{"formula": "CdYCu", "sg": "P-62m, #189", "xc": "r2SCAN", "bulk modulus [GPa]": 79}
{"formula": "In2Te2S3", "sg": "C2/m, #12", "xc": "PET-MAD-S 1.6+D3(BJ) (machine-learned potential)", "bulk modulus [GPa]": 24}